Calculated properties

- Al₂SSe₂ [I4₁md, tetragonal], cell parameters taken from Ga₂SSe₂: r2SCAN0 theoretical VBM–CBM gap 4.6 eV